Calculated properties

substitutional Ti on the Mo site next to Se vacancy in freestanding 2H-MoSe<sub>2</sub> monolayer; rev-vdW-DF2; ground-state charge for electron chemical potential at midgap -1 e
electron ionization of gaseous SnF(NH<sub>2</sub>)<sub>2</sub> with neutral loss of SnF(NH<sub>2</sub>) to leave NH<sub>2</sub>⁺ and 2 free electrons; r2SCAN-D4//ωB97X-D3(BJ) (remark: not checked against measurements); thermochemical threshold E<sub>th</sub>(0 K) 12.27 eV
the reaction Si2H6* → SiH3SiH2* + H* on Si-terminated tetragonal MoSi2(112) precovered with 12.1 O per nm², 1.24 nm² cell; RPBE//rev-vdW-DF2 (remark: the surface itself rearranges; the layer has a lower arrangement that the search missed; may include a further rebuilding of the surface); E<sub>TS</sub> − E<sub>IS</sub>, with the adsorbed reactant as initial state 1.19 eV; reverse barrier referenced to the products adsorbed separately 1.23 eV
β-ZrF<sub>4</sub>(100) surface, reaction Zr(acac)* + F* + Sn(acac)2(g) → Zr(acac)2* + SnF(acac)(g) at a top Zr atom (originally bonded to 6 F), surface area of 1.54 nm² per cell; rev-vdW-DF2//r2SCAN+rVV10 (remark: not checked against measurements; crowded by its periodic images); ligand uptake energy (negative = exothermic) -0.40 eV
beta-Si3N4 (space group P63/m), Zr on Si's site, neutral, 1e20 defects/cm³; r2SCAN + T-matrix and Boltzmann transport (remark: this method missed its lab check; this method makes the pure crystal's conductivity far too high); mean defect-induced phonon scattering rate at 2 THz 3.6 ns⁻¹; mean defect-induced phonon scattering rate at 3 THz 84 ns⁻¹; mean defect-induced phonon scattering rate at 4 THz 350 ns⁻¹; mean defect-induced phonon scattering rate at 6 THz 150 ns⁻¹; mean defect-induced phonon scattering rate at 8 THz 160 ns⁻¹; mean defect-induced phonon scattering rate at 12 THz 130 ns⁻¹
dissociation of isolated SnCl⁻ to the Sn⁻ + Cl limit; ωB97M-V//ωB97X-D3(BJ) (remark: not checked against measurements); E<sub>diss</sub> at 0 K 4.08 eV
polar orthorhombic (Pca21) Hf0.5Zr0.5O2 with Sc on 12.5% of the cation sites and compensating vacancies on 3.12% of the O sites, stress-free, one quasi-random Hf14Zr14Sc4O62 cell, uniform polarization reversal with oxygen crossing the cation planes, through Pbcm; HSE06 on r2SCAN+rVV10 geometries (remark: not checked against measurements); ferroelectric switching energy barrier 203.1 meV per formula unit
bare (100) surface of TiN, ordered monolayer of the thiol C12H26S (R-SH → RS* + ½ H2, R = dodecyl), packing density 4.48 molecules/nm², 2 per supercell; r2SCAN+rVV10 on rev-vdW-DF2 geometries (remark: not checked against measurements); grafting energy per molecule from the vapour onto the ungrafted surface (favourable when negative) -2.32 eV; bare-substrate work function 2.78 eV
the aqueous half-reaction [CoF(H2O)5]²⁺ + e⁻ ⇌ [CoF(H2O)5]⁺; PBE0-D3(BJ)/SMD//B3LYP-D4 with 12 explicit outer waters (remark: the method's mean absolute error on like measurements is 0.19 V); standard reduction potential on the SHE scale 1.98 V
Mo(cyclo[C(CHCH3)CHCHCHCH])(EtCp) adsorbed on Mo(110); rev-vdW-DF2; shortest Mo_ads–Mo_surf distance 2.57 Å; shortest adsorbate-to-substrate C–Mo bond distance 2.19 Å; shortest adsorbate-to-substrate H–Mo bond distance 2.15 Å; d<sub>max</sub>(C-C) within the adsorbate 1.53 Å; longest Mo-C bond length in the adsorbate 2.45 Å; Mo–H bond length in the adsorbate 2.09 Å
wurtzite ZnO (space group P63mc), Li on Zn's site next to a vacancy of Zn, charge -2, spin 1/2, about C1 symmetry, nucleus: O with 4 Zn at 1.97 to 1.99 Å, 3.01 Å from the atom with the most spin; HSE; a<sub>iso</sub>(¹⁷O) -3.69 MHz; ¹⁷O dipolar hyperfine coupling T (A∥ = a<sub>iso</sub> + 2T) -3.81 MHz; ¹⁷O C<sub>Q</sub> 0.23 MHz; asymmetry parameter of the electric-field-gradient (EFG) tensor 0.79; integrated spin magnetization in the atom's Voronoi volume 0.019 electrons; s contribution to the site's PAW-sphere spin magnetisation 0.001 electrons
wurtzite-structure AlN with 33.3% of its cation sites occupied by Sc, zero stress, one Al<sub>32</sub>Sc<sub>16</sub>N<sub>48</sub> SQS supercell, coherent switching path through the planar layered-hexagonal structure; r2SCAN+rVV10 (remark: this method missed its lab check; real films switch at far lower fields); theoretical intrinsic coercivity from the steepest slope of the polarization-reversal path, forward 12.5 MV/cm; intrinsic coercive field from max. dE/dP along the path, backward switching 12.4 MV/cm
α-Al<sub>2</sub>O<sub>3</sub>(0001) (hydroxylated, bridging OH: 15.3 nm⁻²), band of the O-H stretch of hydrogen-bonded OH bonded to two Al (the lower in wavenumber of 2 such; one mode per cell) at the reacting site after the step O-H* + SiMe3(NMe2) → O-SiMe3* + HNMe2, in-plane cell area of 1.4 nm²; r2SCAN+rVV10 (remark: not checked against measurements; the product may have lower forms); I<sub>IR</sub> per cell (E ⊥ surface) 0.0 km/mol
alpha-ThSi2-type LaGe2 (space group I41/amd), r2SCAN structure; r2SCAN + SOC + Boltzmann transport with a constant mean free path (remark: the same calculation in r2SCAN missed its lab check); normal Hall coefficient at 295 K (low field along a, negative for n-type conduction) -3.34 ×10⁻¹⁰ m³/C; low-field ordinary Hall coeff. (295 K, B ∥ c, n-type negative) -12.2 ×10⁻¹⁰ m³/C; ordinary Hall coefficient R<sub>0</sub> in the weak-field limit at 295 K, averaged over directions (negative for electron-like carriers) -6.31 ×10⁻¹⁰ m³/C
clean Si(001)-2×1 with +1.5% in-plane biaxial strain, reaction BH3(g) → BH2* + H* (dissociative adsorption) at the two atoms of one dimer (bare Si and bare Si), A = 2.44 nm² per surface cell; r2SCAN+rVV10; transition-state interatomic distance of the B–Si bond made in the reaction 1.97 Å; transition-state interatomic distance of the H–Si bond made in the reaction 1.52 Å; transition-state interatomic distance of the B–H bond broken in the reaction 1.93 Å; lower bound on the imaginary frequency of the transition state 272 1/cm
SiO<sub>2</sub>/Si<sub>0.75</sub>Ge<sub>0.25</sub>(001) with the substrate at its relaxed lattice constant, Si atom (bonded to 1 O at 1.67 Å, 2 Si at 2.36 to 2.37 Å and 1 Ge at 2.40 Å; 1.0 Å into the Si0.75Ge0.25 from the interface) in a stack; HSE (remark: one small model of the interface; the alloy is an ordered stand-in); Si IAO charge (ground state) 0.50 e